According to SevenNet-0 (machine-learned potential), dihafnium silicide (P-62m) has a shear modulus (Hill average) of 40.76 GPa, a Young's modulus (Hill average) of 111.5 GPa, an energy relative to the I4/mcm structure of 69.75 meV/atom, a Poisson's ratio (Hill average) of 0.368, a longitudinal speed of sound in a polycrystal of 4.179 km/s and a transverse speed of sound in a polycrystal of 1.911 km/s. At the EAM (force field) level, Al1 Co3 Cu3 (Imm2) shows a shear modulus (Hill average) of 42.22 GPa, a Young's modulus (Hill average) of 111.9 GPa, a Poisson's ratio (Hill average) of 0.325, a longitudinal speed of sound in a polycrystal of 4.609 km/s, a transverse speed of sound in a polycrystal of 2.348 km/s and an elastic Debye temperature of 340.1 K. At the SevenNet-l3i5 (machine-learned potential) level, Hg1 Mg1 O2 (Pmmn) shows a shear modulus (Hill average) of 29.42 GPa, a Young's modulus (Hill average) of 80.29 GPa, a Poisson's ratio (Hill average) of 0.364, a longitudinal speed of sound in a polycrystal of 4.062 km/s, a transverse speed of sound in a polycrystal of 1.876 km/s and an elastic Debye temperature of 269.3 K. According to PET-MAD-S 1.6 (machine-learned potential), C6 Si5 Ta1 (P-4m2) has a shear modulus (Hill average) of 129.8 GPa, a Young's modulus (Hill average) of 322.3 GPa, an elastic constant C11 of 437.3 GPa, an elastic constant C12 of 36.88 GPa, an elastic constant C13 of 142.7 GPa and an elastic constant C33 of 352.7 GPa. At the PET-OMat-S (machine-learned potential) level, Cd5 Hg1 S1 Te5 (Pmm2) shows a shear modulus (Hill average) of 14.28 GPa, a Young's modulus (Hill average) of 37.88 GPa, a Poisson's ratio (Hill average) of 0.326, a longitudinal speed of sound in a polycrystal of 3.106 km/s, a transverse speed of sound in a polycrystal of 1.578 km/s and an elastic Debye temperature of 161.7 K. According to MACE-MPA-0 (machine-learned potential), In1 Li1 Pd1 Zr1 (P4/nmm) has a shear modulus (Hill average) of 25.11 GPa, a Young's modulus (Hill average) of 67.01 GPa, an elastic constant C11 of 121.5 GPa, an elastic constant C12 of 19.12 GPa, an elastic constant C13 of 55.08 GPa and an elastic constant C33 of 110.4 GPa. According to SevenNet-l3i5 (machine-learned potential), Rb2MgCl2Br2 (I4/mmm) has a shear modulus (Hill average) of 6.52 GPa, a Young's modulus (Hill average) of 17.38 GPa, an elastic constant C11 of 33.25 GPa, an elastic constant C12 of 13.08 GPa, an elastic constant C13 of 9.04 GPa and an elastic constant C33 of 28.07 GPa. According to r²SCAN, B2 P1 Sb1 (I-42d) (on the lattice of B2PAs) has a shear modulus (Hill average) of 150.4 GPa, a Young's modulus (Hill average) of 369.4 GPa, an elastic constant C11 of 374.5 GPa, an elastic constant C12 of 152.5 GPa and an elastic constant C13 of 152.3 GPa. At the PET-MAD-S 1.6 (machine-learned potential) level, C4 Hf3 Nb2 (C2/m) shows a shear modulus (Hill average) of 144.6 GPa, a Young's modulus (Hill average) of 349.7 GPa, a Poisson's ratio (Hill average) of 0.209, a longitudinal speed of sound in a polycrystal of 6.043 km/s, a transverse speed of sound in a polycrystal of 3.665 km/s and an elastic Debye temperature of 510.4 K. According to PET-MAD-S 1.6 (machine-learned potential), strontium thioaluminate (I422) has a shear modulus (Hill average) of 25.78 GPa, a Young's modulus (Hill average) of 63.81 GPa, an elastic constant C11 of 62.05 GPa, an elastic constant C12 of 24.76 GPa, an elastic constant C13 of 18.88 GPa and an elastic constant C33 of 129.6 GPa. At the MACE-MPA-0 (machine-learned potential) level, Fe5 Ni6 Pd1 (Cmmm) shows a shear modulus (Hill average) of 82.84 GPa, a Young's modulus (Hill average) of 215.9 GPa, a Poisson's ratio (Hill average) of 0.303, a longitudinal speed of sound in a polycrystal of 5.817 km/s, a transverse speed of sound in a polycrystal of 3.091 km/s and an elastic Debye temperature of 452.0 K. At the MACE-MPA-0 (machine-learned potential) level, BaAg2 (Imma) (on the lattice of BaZn2) shows a shear modulus (Hill average) of 17.72 GPa, a Young's modulus (Hill average) of 47.06 GPa, a Poisson's ratio (Hill average) of 0.328, a longitudinal speed of sound in a polycrystal of 3.079 km/s, a transverse speed of sound in a polycrystal of 1.556 km/s and an elastic Debye temperature of 173.8 K. According to MACE-MPA-0 (machine-learned potential), Co5 Hg1 (Cmmm) has a shear modulus (Hill average) of 70.60 GPa, a Young's modulus (Hill average) of 185.7 GPa, a Poisson's ratio (Hill average) of 0.315, a longitudinal speed of sound in a polycrystal of 4.910 km/s, a transverse speed of sound in a polycrystal of 2.551 km/s and an elastic Debye temperature of 364.9 K. According to LDA, Ge1 Li1 Rh1 Ti1 (F-43m) (on the lattice of LiHfRhGe) has a shear modulus (Hill average) of 61.16 GPa, a Young's modulus (Hill average) of 155.1 GPa, an elastic constant C11 of 156.1 GPa, an elastic constant C12 of 88.68 GPa and an elastic constant C44 of 91.08 GPa. At the MACE-MPA-0 (machine-learned potential) level, Mg4Pb (P-3m1) shows a shear modulus (Hill average) of 13.01 GPa, a Young's modulus (Hill average) of 34.97 GPa, an elastic constant C11 of 55.83 GPa, an elastic constant C12 of 31.03 GPa, an elastic constant C13 of 25.36 GPa and an elastic constant C33 of 62.14 GPa. At the SevenNet-l3i5 (machine-learned potential) level, Fe1 V6 W1 (P4/mmm) shows a shear modulus (Hill average) of 38.85 GPa, a Young's modulus (Hill average) of 109.2 GPa, an elastic constant C11 of 243.9 GPa, an elastic constant C12 of 166.6 GPa, an elastic constant C13 of 160.0 GPa and an elastic constant C33 of 269.0 GPa.